DFT results

According to r2SCAN on HSE06 geometries, the Ga_Ti–Va_O complex in rutile titania (space group P4_2/mnm, #136) (charge 0, spin 1/2, about C1 symmetry, nucleus: Ti with 6 O at 2.00 to 2.02 Å, with the most spin) (remark: not checked against measurements; the defect's images may have set the spin's place) has a nuclear quadrupole coupling constant CQ of ⁴⁷Ti of 20.2 MHz.

At the HSE06 level, the Si_Hf–Ti_Hf complex in HfSiO4 (hafnium orthosilicate) (space group I4_1/amd, #141) (charge -1, spin 1/2, about Cs symmetry, nucleus: Ti with 7 O at 1.97 to 2.21 Å, part of the defect and with the most spin) (remark: not checked against measurements) shows a nuclear quadrupole coupling constant CQ of ⁴⁷Ti of 45.5 MHz and an asymmetry parameter η of 0.58.

At the r2SCAN on HSE06 geometries level, the Ti_Hf–H_i complex in HfO2 (hafnium dioxide) (space group Pca2_1, #29) (charge 0, spin 1/2, about C1 symmetry, nucleus: Ti with 7 O at 2.08 to 2.34 Å and 1 H at 2.30 Å, part of the defect and with the most spin) (remark: not checked against measurements; the electron may be partly the host's own) shows a nuclear quadrupole coupling constant CQ of ⁴⁷Ti of 53.0 MHz.